Computed values

In2BiSbTe6 (Cm, #8) by r2SCAN+D3(BJ) → minimum distance from In to its nearest neighbors 2.925 Å, distance from indium to the furthest atom in its first coordination sphere 3.097 Å
InK4I3Br2 (C2/m, #12) by DFT (r2SCAN) → minimum distance from In to its nearest neighbors 3.452 Å, distance from indium to the furthest atom in its first coordination sphere 3.489 Å
In4N2PAs (Pm) by DFT (r2SCAN) → minimum distance from In to its nearest neighbors 2.166 Å, distance from indium to the furthest atom in its first coordination sphere 2.574 Å